Calculated properties

In3GaP2As2 (Amm2), at 1 GPa by GLLB-SC => calculated band gap 0.7 eV
BN (P6̄m2) by r2SCAN meta-GGA (remark: doubtful: it includes the strain energy of another functional's geometry) => energy relative to the P63/mmc structure 2776 meV/atom